{"compound": "sodium neptunium oxide Na₄NpO₅", "space_group": "I4/m", "method": "DFT (r2SCAN)", "B/G ratio": 1.42, "compressional wave velocity [km s⁻¹]": 4.55, "v_t [km s⁻¹]": 2.74, "Debye sound velocity v_D [km s⁻¹]": 3.03, "Debye temperature (Θ_D) [K]": 385, "minimum lattice thermal conductivity [W/m·K]": 1.0}
{"compound": "CuSi₂P₃", "space_group": "Cc", "method": "DFT (r2SCAN)", "B/G ratio": 1.59, "compressional wave velocity [km s⁻¹]": 7.66, "v_t [km s⁻¹]": 4.48, "Debye sound velocity v_D [km s⁻¹]": 4.97, "Debye temperature (Θ_D) [K]": 566, "minimum lattice thermal conductivity [W/m·K]": 1.4}
{"compound": "erbium iron germanide Er₃FeGe₃", "space_group": "Cmcm", "method": "DFT (r2SCAN)", "remark": "metallic, and in good metals electrons carry most of the heat", "B/G ratio": 1.51, "compressional wave velocity [km s⁻¹]": 4.37, "v_t [km s⁻¹]": 2.59, "Debye sound velocity v_D [km s⁻¹]": 2.87, "Debye temperature (Θ_D) [K]": 312, "minimum lattice thermal conductivity [W/m·K]": 0.71}
{"compound": "TeSe", "space_group": "P212121", "method": "r2SCAN+rVV10", "B/G ratio": 2.24, "compressional wave velocity [km s⁻¹]": 1.82, "v_t [km s⁻¹]": 0.96, "Debye sound velocity v_D [km s⁻¹]": 1.08, "Debye temperature (Θ_D) [K]": 98, "minimum lattice thermal conductivity [W/m·K]": 0.20}